Compound, Space group, Functional, Mean atomic volume [Å³/atom]
Ca5Ni, Pnma, r2SCAN, 35